Computed values

With HSE06 hybrid DFT, we obtain for Cs$_{6}$Si$_{43}$H$_{6}$ [R32] a theoretical least direct gap of 0.64 eV. With HSE06 hybrid DFT, we obtain for CsBiUO$_{6}$ (cesium bismuth uranium oxide) [Imma] a theoretical band gap of 2.37 eV. With Boltzmann equation in r2SCAN+rVV10, we obtain for BeF$_{2}$ (beryllium fluoride) [P4$_{2}$/nmc] (temperature: 300) a mean lattice thermal conductivity at 300 K by the Boltzmann equation in r2SCAN of 22.30 W/(m K), a lattice thermal conductivity in its worst direction at 300 K by the Boltzmann equation in r2SCAN of 0.67 W/(m K), a ratio of the lattice thermal conductivity in r2SCAN with dispersion forces at 300 K in the best direction to that in the worst of 49.8, a mean width of the phonons, as a share of their frequency, in r2SCAN with dispersion forces at 300 K of 1.8 % and a share of the lattice thermal conductivity that is tunnelling between modes at 300 K by the Boltzmann equation in r2SCAN of 1.00 %. Calculations on Zn2GaPN4 [I-42m] with HSE06 hybrid DFT yield a volume of 10.6 Å³/atom. With r2SCAN+D4, we obtain for PaGeTe [P4/nmm] a density of 9.45 g/cm³, an energy above competing phases of 71 meV/atom and a states at Fermi level of 0.45 per eV per atom. Calculations on FeCo4Ni3 [R-3m] with r2SCAN meta-GGA yield a volume of 10.8 Å³/atom. With r2SCAN+U, we obtain for the (10$\bar{2}$) surface of CaFeSbO$_{5}$ [C2/c] a surface energy of 1.27 J/m2. With HSE06 hybrid DFT, we obtain for TiGeO4 [I-4m2] a volume of 10.9 Å³/atom. Calculations on α-AgGaO$_{2}$ [R$\bar{3}$m] with r2SCAN meta-GGA yield a formation energy of -1.42 eV/atom. With r2SCAN, quasi-harmonic to first order, we obtain for LiNi3 [Imm2] a mean linear thermal expansion at 300 K by r2SCAN of 13.3 10⁻⁶/K, a mean linear thermal expansion from 300 to 1000 K by r2SCAN of 14.8 10⁻⁶/K, a mean Grüneisen parameter at 300 K by r2SCAN of 1.64 and a thermal pressure coefficient at 300 K by r2SCAN of 5.72 MPa/K. Calculations on Ti6Ru6AsP5 [P-62m] (spin-orbit: if heavy) with r2SCAN with the coupling to phonons yield a Sommerfeld coefficient γ in r2SCAN, with any correction for spin-orbit coupling of 171.05 mJ/(mol K²). Calculations on AlTa3O6 [P6322] with r2SCAN meta-GGA yield a theoretical band gap of 1.76 eV. Calculations on beta-Ga2O3 [C2/m] with Boltzmann equation in the hybrid HSE06 yield a share of the lattice thermal conductivity that is tunnelling between modes at 300 K by the Boltzmann equation in HSE06 of 2.00 %, a ratio of the best direction's lattice thermal conductivity to the worst's at 300 K by the Boltzmann equation in HSE06 of 1.65, a lattice thermal conductivity in HSE06 at 300 K in the worst direction of 12.6 W/(m K), a mean width of the phonons, as a share of their frequency, at 300 K by the Boltzmann equation in HSE06 of 1.42 % and a mean lattice thermal conductivity at 300 K by the Boltzmann equation in HSE06 of 16.45 W/(m K). In the lab, it shows a thermal conductivity of 21 W/(m K) (β). Calculations on the (010) surface of WONI [Pnma] with r2SCAN+rVV10 yield an ionization energy of 6.11 eV. Calculations on Sr$_{9}$Cd$_{4}$Bi$_{8}$Te (strontium cadmium bismuth telluride) [Pbam] (temperature: 300) with r2SCAN+rVV10 yield a share of the heat-carrying phonons' scattering that is by four-phonon collisions at 300 K by the Boltzmann equation in r2SCAN of 13.9 % and a free path beyond which half of the heat is carried at 300 K by the Boltzmann equation in r2SCAN of 16.4 nm. Calculations on Ta$_{5}$C$_{4}$S$_{2}$ [R$\bar{3}$m] with r2SCAN+D4 yield a net magnetic moment of 0.00 μB/atom. Calculations on the (110) surface of intermetallic MgAuZn$_{2}$ [F$\bar{4}$3m] with r2SCAN meta-GGA yield a surface energy of 0.74 J/m2. Calculations on chalcopyrite LiInTe$_{2}$ with r2SCAN meta-GGA yield a density of 4.69 g/cm³, an energy above competing phases of -39 meV/atom and a cohesive energy of 2.91 eV/atom. Measurements on LiInTe2 (I-42d) find a density of 4.87 g/cm³ (tetragonal). Calculations on YB [Cmcm] with r2SCAN+rVV10 yield a formation energy of -0.46 eV/atom. Calculations on SnSeS [P4122] (temperature: 300) with Boltzmann equation in PET-MAD, on a structure that the potential relaxed and DFT didn't yield a mean lattice thermal conductivity at 300 K by the Boltzmann equation in a learned potential of 3.38 W/(m K), a lattice thermal conductivity in its best direction at 300 K by the Boltzmann equation in a learned potential of 3.66 W/(m K), a lattice thermal conductivity in its worst direction at 300 K by the Boltzmann equation in a learned potential of 3.24 W/(m K), a ratio of the best direction's lattice thermal conductivity to the worst's at 300 K by the Boltzmann equation in a learned potential of 1.13, a mean lattice thermal conductivity with one isotope of each element at 300 K by the Boltzmann equation in a learned potential of 3.42 W/(m K) and a mean width of the phonons, as a share of their frequency, at 300 K by the Boltzmann equation in a learned potential of 2.10 %. With r2SCANh, we obtain for InTh3N5 [P4/ncc] a theoretical band gap of 3.21 eV. Calculations on Hf$_{2}$Zr$_{2}$C$_{3}$Cl$_{2}$ [P$\bar{3}$m1] with r2SCAN+D4 yield a density of 7.59 g/cm³, an energy above competing phases of 23 meV/atom and a states at Fermi level of 0.16 per eV per atom. With r2SCAN meta-GGA, we obtain for LiCa2Mg3 [P63/mmc] a formation energy of -0.10 eV/atom. Calculations on the (0001) surface of CaO [P63/mmc] with r2SCAN meta-GGA yield an ionization energy of 4.54 eV. With r2SCAN meta-GGA, we obtain for Zn$_{2}$AlTaN$_{4}$ (zinc aluminum tantalum nitride) [Pna2$_{1}$] a lattice thermal conductivity in its best direction at 300 K by the Boltzmann equation in r2SCAN of 40.43 W/(m K). Calculations on the (01$\bar{1}$2) surface of V$_{5}$Ga$_{2}$C$_{3}$ (vanadium gallium carbide) [R$\bar{3}$m] with r2SCAN meta-GGA yield a work function of 4.27 eV. With r2SCAN meta-GGA, we obtain for Na$_{4}$Ga$_{3}$Ti$_{3}$O$_{12}$Cl [P$\bar{4}$3n] a formation energy of -2.54 eV/atom. With r2SCAN's harmonic phonons, we obtain for CaAl2C2 [P-3m1] a zero-point shift of the gap at a fixed lattice, with r2SCAN's phonons of -130 meV and a shift of the gap at 300 K at a fixed lattice, with r2SCAN's phonons of -146 meV. Calculations on Cd$_{2}$AsI [P3m1] with r2SCAN+rVV10 yield a volume of 33.0 Å³/atom. With r2SCAN+D4, we obtain for Hf$_{2}$C (hafnium carbide) [R$\bar{3}$m] an energy above competing phases of 41 meV/atom and a states at Fermi level of 0.65 per eV per atom. Calculations on the (001) surface of BiTh$_{2}$Te$_{3}$ (bismuth thorium telluride) [P$\bar{4}$m2] with r2SCAN+rVV10 yield a surface energy of 0.61 J/m2. Calculations on Tl2Sb3AsO12 [P312] with r2SCAN+rVV10 yield a density of 7.13 g/cm³, an energy above competing phases of 58 meV/atom, a cohesive energy of 4.14 eV/atom and a states at Fermi level of 0.26 per eV per atom.